Simulation summary

According to BEEF-vdW (VASP, free layers: 2, k points: 12, layers: 4), the O/Pd(111) adsorption system has an E_ads(O) at 1/4 ML of -1.21 eV and a change in work function at a coverage of 1/4 monolayer of 0.60 eV.
According to r2SCAN (our DFT code), the O/Be(0001) adsorption system has an E_ads(O) at 1/4 ML of -3.98 eV and an energy of adsorption of additional oxygen from 1/4 up to 1/2 monolayer coverage of -3.72 eV.